First-principles data

r2SCAN+rVV10 gives antipolar orthorhombic (Pbca) ZrO2 co-doped with 12.5 cat.% La and 6.25 cat.% Mo (stress-free, one quasi-random Zr26La4Mo2O64 cell) (remark: not checked against measurements) a ΔE vs. Pca2_1 of 2.9 meV per formula unit.

r2SCAN molecular dynamics predicts that the recoil ejection of Hf from the surface of a-HfO2 with each replaced O exchanged for 2 Br, 0.8 per nm², starting from the bare surface (kick along the outward normal to the Hf atom, which has 5 Hf-O and 1 Hf-Br bonds to the surface and lies 1.65 Å below the highest atom, 1.19 nm² cell at 0 K, one trajectory after a recoil of 19.2 eV, the departing fragment being the kicked atoms with any ligands that hung on them, less any that have broken away) (remark: a learned potential made the glass) has a rise of the departing fragment at 13.1 fs of 0.58 Å, a rise of the departing fragment at 23.93 fs of 1.03 Å, a rise of the departing fragment at 38.11 fs of 1.56 Å, a rise of the departing fragment at 50.96 fs of 2.01 Å, a rise of the departing fragment at 67.31 fs of 2.54 Å and a rise of the departing fragment at 85.09 fs of 3.03 Å.

r2SCAN+rVV10 predicts that the reaction Ge-S + HCl → Ge-Cl + H-S of one molecule with one Ge-S bond in a-GeS2 (at one 2.21 Å bond picked as typical, with the attacked Ge bonded to 4 S, and the leaving S to 2 Ge at an angle of 98° to the bond, in the product) (remark: a learned potential made the glass; other bonds change too) has a Bader charge on the attacked Ge atom of 1.45 e, a partial charge (Bader) on the leaving S of -0.39 e, a QTAIM charge of the molecule's Cl atom of -0.52 e and a Bader charge on the transferred H atom of 0.06 e.

G0W0@ωB97X-D3(BJ)//ωB97X-D3(BJ) predicts that gaseous MoBr3 (name: molybdenum tribromide) (remark: not checked against measurements) has a binding energy of occupied level 1, counted from the highest, with levels of like energy grouped of 9.0 eV, a binding energy of occupied level 2, counted from the highest, with levels of like energy grouped of 9.7 eV, a binding energy of occupied level 3, counted from the highest, with levels of like energy grouped of 10.9 eV, a binding energy of occupied level 4, counted from the highest, with levels of like energy grouped of 11.3 eV, a binding energy of occupied level 5, counted from the highest, with levels of like energy grouped of 11.6 eV and a binding energy of occupied level 6, counted from the highest, with levels of like energy grouped of 12.3 eV.

r2SCAN+rVV10//rev-vdW-DF2 predicts that CH2CC adsorbed on the Al/Ru termination of RuAl(110) (remark: the same calculation in rev-vdW-DF2 missed its lab check; the slab's lower magnetic state isn't used) has a formation energy ΔEf with respect to gaseous CH4 and H2 of 3.77 eV.

PBEsol on r2SCAN geometries predicts that Si on Hf's site (3.6 Å into the monoclinic HfO2(010) from the electrode's outer plane; nearest its centre are Si at 0.0 Å, O at 1.6 Å and O at 1.6 Å) in a stack of TiN(001)/m-HfO2(010)/TiN(001) (+3.7 O/nm²) (remark: atoms' shifts narrowly missed their lab check; one small model of the interface; includes a wider rearrangement of the stack) has a defect-induced Hf 4f XPS binding energy shift in the initial-state approximation for the one atom of the higher-valued of 2 types located 3.5 Å from the center of the defect of 0.08 eV, a defect-induced initial-state Hf 4f CLS of a single atom at 3.6 Å from the centre of the defect of 0.26 eV and a defect-induced initial-state Hf 4f CLS of a single atom at 3.7 Å from the centre of the defect of -0.03 eV.

PBE0-D3(BJ)//ωB97X-D3(BJ) gives the product complex of the gas-phase ligand exchange Rh(hfac)(CO)2 + Zn(C2H5)2 → Rh(C2H5)(CO)2 + Zn(C2H5)(hfac) (singlet; hfac: hexafluoroacetylacetonate) (remark: not checked against measurements) a 298 K enthalpy referenced to the isolated reactants of -80.5 kJ/mol.

r2SCAN on HSE06 geometries predicts that the gold–chromium complex (Au_{Si}–Cr_{i}) in diamond cubic elemental silicon (space group Fd-3m) (charge 0, spin 3/2, about C3v symmetry, nucleus: Cr with 9 Si at 2.51 to 2.75 Å and 1 Au at 2.61 Å, part of the defect and with the most spin) (remark: not checked against measurements; may be spin-contaminated; sensitive to the k-mesh) has a ⁵³Cr quadrupolar coupling constant CQ of 7.41 MHz.

r2SCAN + T-matrix predicts that fluorine on the phosphorus site (FP) in zinc-blende gallium monophosphide (neutral, F relaxed off the site, like an interstitial beside a vacancy) (remark: not checked against measurements) has a lowest frequency of resonant phonon scattering, identified from phase shifts, sharp or broad of 2.2 THz.

collision-limit rate theory on CCSD(T)//ωB97X-D3(BJ) predicts that the gas-phase ligand exchange TiHI3 + AlH3 → TiH2I2 + AlH2I (remark: not checked against measurements; no saddle was found, and the real rate may be far lower; the pair may be trapped as a complex) has a log10 of an upper limit on the rate constant (cm³ molecule⁻¹ s⁻¹) at 100 °C in the high-pressure limit of -15.4, a log10 of an upper limit on the rate constant (cm³ molecule⁻¹ s⁻¹) at 200 °C in the high-pressure limit of -13.7, a log10 of an upper limit on the rate constant (cm³ molecule⁻¹ s⁻¹) at 300 °C in the high-pressure limit of -12.6 and a log10 of an upper limit on the rate constant (cm³ molecule⁻¹ s⁻¹) at 400 °C in the high-pressure limit of -11.8.

r²SCAN predicts that sodium in place of an ruthenium atom in amorphous Ru46W28N26 (mean over sites) (remark: a learned potential made the glass) has an electrons lost by Na according to Bader charge analysis of 0.76 e, an atoms-in-molecules (AIM) volume of Na of 6.7 Å^3, an atomic magnetic moment of Na of 0 μ_B and a shortest Na–X distance (X = any atom) of 2.22 Å.

optB88-vdW//rev-vdW-DF2 gives the reaction cyclo[CH2CH2CH2CH2CH2CH2]* → cyclo[CH2CH2CH2CH2CH2CH]* + H* on Si/Ti-terminated C54-TiSi2(131) (axes a < b < c) (remark: not checked against measurements) a ΔrE for separately adsorbed species of 0.29 eV.

r²SCAN predicts that Mn in place of Si at the coincident-lattice interface between the Si-terminated (111) face of NiSi2 and the Ti-terminated (111) face of TiN (most stable site, one solute atom per 0.88 nm², matched at 7:12 surface cells, rotated by 10.9°, TiN strained by -2.8% and -2.8%) (remark: an idealized interface, with no sites tried inside the TiN) has a nearest Si neighbor distance of the Mn solute of 2.38 Å, a nearest Ni neighbor distance of the Mn solute of 2.62 Å, a q_Bader of the Mn solute of 0.70 e, a Hirshfeld magnetic moment of the Mn solute of 3.27 μ_B and a Voronoi polyhedral volume of the Mn solute atom of 13.9 Å^3.

r²SCAN gives interstitial B at the C core of the Lomer edge dislocation in SiC (space group F-43m) (Burgers vector 1/2⟨110⟩, line along ⟨110⟩, glide plane (001), core structure: 5/7 ring, one defect per 12.3 Å of line) (remark: this method missed its lab check in Si; the crystal between the cell's cores is strongly sheared) a binding energy to the dislocation (positive = attractive) for a mid-gap Fermi level, charge state +1 at the core and +3 in the bulk of 3.46 eV and a binding energy to the dislocation in charge state +1 (positive = attractive) of 3.83 eV.

PBEsol predicts that the band of the N-H stretch of weakly hydrogen-bonded NH bonded to two Si (one mode per cell) at the reacting site after the step O-H* + SiMe3(NMe2) → O-SiMe3* + HNMe2 on β-Si3N4(0001) surface terminated with 6.0 OH and 6.0 NH per nm² (1.5 nm² cell) (remark: such values missed their lab check in r2SCAN+rVV10; the product may have lower forms) has a harmonic vibrational wavenumber ν̃ of 3435 cm-1.

r2SCAN+rVV10 predicts that the etch step (*O)3Si(OH) + H2O(g) + H2O(g) → (*O)2Si(OH)2 + *OH + H2O(g) (H2O breaking the Si-O back bond, with a second H2O as the proton's relay) on amorphous SiO2 terminated with free OH groups at 1.4 per nm² (at the Si that starts bonded to O at 1.62, O at 1.63, O at 1.65 and O at 1.66 Å, whose 1.66 Å bond breaks, 1.45 nm² cell) (remark: one patch of a glass that a learned potential made; one site of one small amorphous model; the surface is metastable, as it has a lower form) has a Si-O distance at the transition state (a bond that the reaction forms) of 1.74 Å, an O···H distance in the TS, shorter of the two bonds that form of 1.29 Å, a transition-state O-H distance, longer of the two bonds made of 1.63 Å, a transition-state O-H bond length, shorter of the two bonds broken of 1.01 Å, an O-H distance at the TS (longer of the two bonds cleaved) of 1.13 Å and a silicon–oxygen separation in the transition state for the bond that breaks of 2.14 Å.

PBEsol on r2SCAN geometries predicts that vanadium in place of an molybdenum atom in amorphous MoN (mean over sites) (remark: not checked against measurements; a learned potential made the glass; only 2 sites gave a value; sites were chosen for an easy hop of the host's atom) has a dopant–vacancy pair binding energy, adjacent Mo vacancy, positive if attractive of -0.14 eV and a relative activation energy for vacancy hopping vs Mo (barrier difference less binding) of 0.05 eV.

rev-vdW-DF2 predicts that surface decomposition of CHC* to C2* + H* on the Al termination of Ni2Al3(10-11) (remark: not checked against measurements) has a ΔrE for separately adsorbed species of 0.35 eV.

HSE06 gives S on N's site next to Zr on Al's site in wurtzite AlN (space group P63mc) (charge 0, spin 1, about C3v symmetry, nucleus: Al with 4 N at 1.83 to 1.91 Å, 3.2 Å from the atom with the most spin, mean of 6 alike) a N↑ − N↓ in the atom's Voronoi cell of 0.023 electrons, a s contribution to the site's PAW-sphere spin magnetisation of 0.001 electrons, a PAW-sphere p spin population of the atom of 0.003 electrons and a Nd↑ − Nd↓ in the atom's PAW sphere of 0.002 electrons.

PBE0-D3(BJ)//ωB97X-D3(BJ) predicts that gaseous Cu(acac)(PMe3) (name: (acetylacetonato)(trimethylphosphine)copper) (remark: not checked against measurements; the double hybrid and the other functionals disagree) has a vertical IE of 6.94 eV and an adiabatic IE of 6.39 eV.

r2SCAN+rVV10 predicts that an adatom of Au on free-standing monolayer BiOCl has a stable charge state at midgap Fermi level of 1 e.

HSE06 + one-dimensional multiphonon theory predicts that indium on the aluminum site (InAl) in corundum (aluminum(III) oxide) (net spin 1 μB at charge -1 and 0 μB at charge -2) (remark: one charge is never the lowest (negative U); such values missed their lab check badly, and real capture can be far faster) has a direct NMP electron capture cross section, 300 K, charge state -1 of 2.3e-16 cm², a direct NMP electron capture cross section, 150 K, charge state -1 of 4.6e-17 cm², a direct NMP electron capture cross section, 450 K, charge state -1 of 5.3e-16 cm², a nonradiative electron capture coefficient at 300 K, direct multiphonon emission, for a center initially in charge state -1 of 4.4e-09 cm³/s and an activation energy of the electron capture cross-section near 300 K, charge state -1 of 0.06 eV.

r²SCAN predicts that S-for-Si substitution at the B20 CoSi(001)‖Ru(0001) coincidence interface (one solute atom per 0.96 nm², matched at 5:15 surface cells, rotated by 11.6°, Ru strained by 2.5% and -1.4%) (remark: this method missed its lab check; an idealized interface, with no sites tried inside the Ru; r2SCAN probably overstates its magnetism; the host has moments that may be an artifact; the interface was relaxed in a higher electronic state; the conductor would break within itself first) has a Rice-Wang change in work of separation per solute atom, solute on the Ru fracture surface (negative if embrittling) of -1.78 eV and a solute-induced change in work of separation, with the solute on the Ru side after fracture of -0.30 J/m^2.

rev-vdW-DF2 gives Cu(iPr-amd) adsorbed on Al-terminated θ-CuAl2(001) precovered with 1.1 iPr-amd per nm² (1.83 nm² cell, iPr-amd: N,N'-diisopropylacetamidinate) a nearest-neighbor distance from adsorbate Cu to surface Cu of 2.33 Å, a closest Cu(ads)–Al(surf) contact of 2.52 Å, a closest N(ads)–Al(surf) contact of 1.99 Å, a longest C–C bond in the adsorbed species of 1.53 Å, a Cu–N bond distance in the adsorbate of 1.92 Å and a maximum C-N bond length within the adsorbate of 1.48 Å.

r²SCAN predicts that an O atom (bonded to 4 In; to 3 In without the defect; 3.80 Å from the defect) at an O vacancy with one H 2.1 Å away (charge -1; as H on metal; the missing O was bonded to 3 In and 1 Zn; the metals nearest to the vacant site are In at 1.6 Å, In at 1.8 Å, Zn at 2.4 Å, In at 2.8 Å and In at 3.5 Å) in amorphous In-Ga-Zn-O (In:Ga:Zn = 10:1:1) (remark: such values missed their lab check; a learned potential made the glass; it may ionize in a larger cell; metals trap two of the electrons, and in HSE06 such forms are almost never as stable as charge +1) has a ¹⁷O quadrupole coupling constant (C_Q) of 2.71 MHz and a quadrupolar asymmetry parameter ηQ of 0.80.

r2SCAN molecular dynamics gives the recoil ejection of Zr from the surface of fluorinated monoclinic ZrO2(001), with 7.5 bridging F per nm² (kick along the outward normal to the Zr atom, which has 4 Zr-O and 2 Zr-F bonds to the surface and lies 1.14 Å below the highest atom, 1.07 nm² cell at 0 K) (remark: not checked against measurements; the free atom's calculated spin isn't the real one's) an estimated kinetic energy of outward center-of-mass motion of escaped ZrF2O for a recoil of 13.94 eV of 0.26 eV, an estimated kinetic energy of outward center-of-mass motion of escaped ZrF2O for a recoil of 20.69 eV of 7.16 eV and an estimated kinetic energy of outward center-of-mass motion of escaped ZrFO for a recoil of 34.49 eV of 14.61 eV.

r²SCAN predicts that one C atom captured by the Si monovacancy in trimolybdenum silicide (Mo3Si) (space group Pm-3n) (C next to 6 Mo) has a shortest C-Mo interatomic distance of 2.13 Å and an off-center displacement of C from the vacancy at the nearest ideal Si site of 0.70 Å.

r2SCAN ΔSCF on r2SCAN+rVV10 geometries predicts that a surface Si atom (bonded to 3 Ge, and to Ti of the adsorbate; level with the adsorbate-free surface's top heavy atom) beside the adsorbed product of the step Si-H* + TiCl4 → Si-TiCl3* + HCl on H-terminated Si0.5Ge0.5(100)-(2×1) (one H per dimer atom) (coverage 0.82 per nm²) (remark: its lab check passed, but had no case like this; one random arrangement of the alloy; the product may have lower forms) has a Si 2p3/2 core-level binding energy (CLBE, from the surface's pre-adsorption vacuum level, aligned to one measured peak) of 103.75 eV, a ΔBE(Si 2p3/2) vs. the substrate peak of -0.21 eV, an initial-state part of BE(Si 2p3/2) − BE(substrate Si 2p3/2) of -0.19 eV and a ΔBE_final(Si 2p3/2) vs. substrate peak of -0.02 eV.

RPBE predicts that an Os monomer on Pd(100) (remark: the same calculation in r2SCAN+rVV10 missed its lab check on barriers; the adatom is metastable, as it's lower once it enters or rearranges the surface; the program warned about an electronic state; the slab's magnetism may be an artefact) has an energy barrier for the exchange mechanism with a surface atom of 0.217 eV.

LAK ΔSCF on r2SCAN geometries predicts that an O atom (neighbours Zn at 1.93 Å (which has 4 O), Zn at 2.04 Å (4 O), In at 2.21 Å (5 O), In at 2.47 Å (6 O); 2.46 Å from the defect) at an O vacancy (charge 0; the missing O was bonded to 2 In and 2 Zn; nearest metals Zn at 1.7 Å, In at 1.8 Å, In at 2.1 Å, Zn at 2.3 Å and Zn at 3.0 Å) in amorphous In-Zn-O with In:Zn = 1:1 (remark: not checked against measurements; a learned potential made the glass) has an EB(O 1s) − ⟨EB(O 1s, defect-free film)⟩ of 0.14 eV.

r²SCAN predicts that the aluminum–hafnium complex (AlLa–HfLa) in hexagonal lanthanum sesquioxide (space group P-3m1) (charge +1, C1 but nearly Cs symmetry, local vibrational mode: the 2nd highest of 5, mainly a stretch of O-Al) has a mode kinetic energy fraction on O at 1.78 Å from the defect's Al of 0.54, a KE(defect Al)/KE(mode) of 0.38, a mode kinetic energy fraction on O at 1.81 Å from the defect's Al of 0.02 and an angle between the c axis and the displacement of the defect Al atom of 69 deg.

LAK ΔSCF on r2SCAN geometries predicts that an O atom (neighbours Zn at 1.89 Å (which has 4 O), Zn at 1.97 Å (4 O), Zn at 1.98 Å (4 O), Zn at 2.05 Å (4 O)) in amorphous In-Zn-O with In:Zn = 1:5 (defect-free, quenched sample 5) (remark: not checked against measurements; a learned potential made the glass) has an EB(O 1s) − ⟨EB(O 1s, defect-free film)⟩ of 0.13 eV.